Calculated properties

formula	system	theory	remark	result
a-In-Ga-O (cation ratio In:Ga = 2:1)	O atom (neighbours Ga at 1.86 Å (which has 4 O), In at 2.06 Å (6 O), In at 2.09 Å (6 O)), defect-free, quenched sample 7, 1 eV broadening, energy scale calibrated to ZnO's measured peak	r2SCAN with half a core hole	such values missed their lab check; a learned potential made the glass	oxygen K-edge XAS onset (0.25 Mb cross-section threshold) 531.70 eV; center of gravity of the O K-edge absorption from 528 to 548 eV 539.08 eV; energy position of peak 1 of 2 in the O K-edge X-ray absorption near-edge structure 533.4 eV; energy position of oxygen K-edge XANES peak 2 of 2 538.7 eV
low-density amorphous structure of InGaZnO₄ at 5.24 grams per cubic centimetre	O atom (neighbours Ga at 1.80 Å (which has 4 O), Zn at 1.91 Å (2 O), In at 2.12 Å (5 O); 3.22 Å from the defect) at an O vacancy (charge 0; the missing O was bonded to 2 In, 1 Ga and 1 Zn; nearest metals Ga at 1.6 Å, Zn at 1.7 Å, In at 2.5 Å, In at 3.2 Å and Ga at 3.8 Å), 1 eV broadening, energy scale calibrated to ZnO's measured peak	r2SCAN with a full core hole	such values missed their lab check; a learned potential made the glass	oxygen K-edge XAS onset (0.25 Mb cross-section threshold) 531.40 eV; center of gravity of the O K-edge absorption from 528 to 548 eV 538.93 eV; energy position of peak 1 of 3 in the O K-edge X-ray absorption near-edge structure 533.9 eV; energy position of oxygen K-edge XANES peak 2 of 3 540.9 eV; O K-edge absorption peak energy (3rd of 3 peaks) 543.9 eV
Ga₂O₃ (amorphous)	O atom (neighbours Ga at 1.81 Å (which has 4 O), Ga at 1.84 Å (4 O), Ga at 2.16 Å (5 O)), defect-free, quenched sample 7, 1 eV broadening, energy scale calibrated to ZnO's measured peak	r2SCAN with a full core hole	such values missed their lab check; a learned potential made the glass	oxygen K-edge XAS onset (0.25 Mb cross-section threshold) 532.21 eV; center of gravity of the O K-edge absorption from 528 to 548 eV 538.99 eV; energy position of peak 1 of 3 in the O K-edge X-ray absorption near-edge structure 533.8 eV; energy position of oxygen K-edge XANES peak 2 of 3 539.9 eV; O K-edge absorption peak energy (3rd of 3 peaks) 545.7 eV
In-Ga-Zn oxide (amorphous, 3:2:1 metal atomic ratio)	mean spectrum of 8 random O atoms, defect-free, quenched sample 3, 1 eV broadening, energy scale calibrated to ZnO's measured peak	LAK with a full core hole on r2SCAN geometries	such values missed their lab check; a learned potential made the glass	oxygen K-edge XAS onset (0.25 Mb cross-section threshold) 532.00 eV; center of gravity of the O K-edge absorption from 528 to 548 eV 538.54 eV; energy position of peak 1 of 2 in the O K-edge X-ray absorption near-edge structure 534.0 eV; energy position of oxygen K-edge XANES peak 2 of 2 538.2 eV
a-Ga-Zn-O (cation ratio Ga:Zn = 1:1)	O atom (neighbours Ga at 1.79 Å (which has 4 O), Zn at 1.94 Å (5 O), Zn at 1.95 Å (4 O)), defect-free, quenched sample 2, 1 eV broadening, energy scale calibrated to ZnO's measured peak	r2SCAN with a full core hole	such values missed their lab check; a learned potential made the glass	oxygen K-edge XAS onset (0.25 Mb cross-section threshold) 532.08 eV; center of gravity of the O K-edge absorption from 528 to 548 eV 538.60 eV; energy position of peak 1 of 2 in the O K-edge X-ray absorption near-edge structure 535.6 eV; energy position of oxygen K-edge XANES peak 2 of 2 543.6 eV
a-In-Zn-O (cation ratio In:Zn = 5:1)	O atom (neighbours Zn at 1.98 Å (which has 4 O), In at 2.13 Å (4 O), In at 2.14 Å (6 O), In at 2.23 Å (6 O)), defect-free, quenched sample 4, 1 eV broadening, energy scale calibrated to ZnO's measured peak	r2SCAN with half a core hole	such values missed their lab check; a learned potential made the glass	oxygen K-edge XAS onset (0.25 Mb cross-section threshold) 531.97 eV; center of gravity of the O K-edge absorption from 528 to 548 eV 538.20 eV; photon energy at the only peak of the oxygen K-edge X-ray absorption spectrum 536.0 eV
In-Ga-Zn oxide (amorphous, 1:4:1 metal atomic ratio)	O atom (neighbours Ga at 1.83 Å (which has 4 O), Ga at 1.97 Å (5 O), In at 2.16 Å (5 O); 3.82 Å from the defect) at an O vacancy (charge 0; the missing O was bonded to 1 Ga and 2 Zn; nearest metals Zn at 1.5 Å, Ga at 1.7 Å, Zn at 1.9 Å, Ga at 3.2 Å and In at 3.6 Å), 1 eV broadening, energy scale calibrated to ZnO's measured peak	r2SCAN with half a core hole	such values missed their lab check; a learned potential made the glass; includes a lasting rearrangement of the glass	oxygen K-edge XAS onset (0.25 Mb cross-section threshold) 532.04 eV; center of gravity of the O K-edge absorption from 528 to 548 eV 538.92 eV; energy position of peak 1 of 2 in the O K-edge X-ray absorption near-edge structure 534.7 eV; energy position of oxygen K-edge XANES peak 2 of 2 536.6 eV
amorphous In-Ga oxide (In:Ga = 1:2)	O atom (neighbours Ga at 1.87 Å (which has 5 O), Ga at 1.88 Å (4 O), In at 2.14 Å (6 O)), defect-free, quenched sample 2, 1 eV broadening, energy scale calibrated to ZnO's measured peak	LAK with a full core hole on r2SCAN geometries	such values missed their lab check; a learned potential made the glass	oxygen K-edge XAS onset (0.25 Mb cross-section threshold) 532.71 eV; center of gravity of the O K-edge absorption from 528 to 548 eV 538.38 eV; energy position of peak 1 of 3 in the O K-edge X-ray absorption near-edge structure 534.2 eV; energy position of oxygen K-edge XANES peak 2 of 3 537.2 eV; O K-edge absorption peak energy (3rd of 3 peaks) 542.8 eV